formula & symmetry & theory & net magnetic moment μ [Bohr magnetons per atom] \\
\hline
ZrIr2Be2 & I4/mmm & r2SCAN meta-GGA & 0.00 \\